Calculated properties

PBE predicts that HfO8SiZr2 (I-4m2, No. 119) has a conduction-band effective mass of 1.23 m0.

PBEsol gives Mg3SSe2 (I-4m2) a conduction-band effective mass of 0.21 m0.

rev-vdW-DF2 predicts that O8Sn7Zn (Cm, No. 8) (ε = +2% along [100], all other strain components zero) (remark: doubtful: the k-points may have missed a band edge, or a crossing of bands) has a conduction-band effective mass of 0.49 m0.

GLLB-SC predicts that PbGa2O4 (Cc) (-1.5% biaxial strain in the (001) plane) has a conduction-band effective mass of 0.95 m0.

PBEsol predicts that NaH (Fm-3m) (+1.2% uniaxial strain along [001]) has a conduction-band effective mass of 0.46 m0.

PBE predicts that alpha-rhodium(III) oxide (+1.5% equibiaxial strain in (10-10)) has a conduction-band effective mass of 2.41 m0.

As measured, SiO2 (amorphous) has an electron mass of 0.5 m_e (film, tunnelling effective mass, thermally grown thin oxide, Fowler-Nordheim tunnelling). r2SCAN+D4 predicts that beta-quartz silica has a conduction-band effective mass of 0.53 m0.

LDA+U predicts that AlBi2FeO6 (R3, No. 146) (+3% [0001] uniaxial strain) has a conduction-band effective mass of 3.11 m0.

PBE gives La2MgP2Te (P-6m2, No. 187) a conduction-band effective mass of 0.83 m0.

PBE predicts that InN3ScY (P-3m1, No. 164) (-0.75% equibiaxial strain in (0001)) has a conduction-band effective mass of 0.34 m0.

Experiment gives AlSb (F-43m) an electron mass of 0.39 m_e (zincblende, X minimum). RPBE gives zinc-blende aluminum antimonide a conduction-band effective mass of 0.36 m0.

PW91 predicts that a sheet of InGaSe2 has a conduction-band effective mass of 0.17 m0.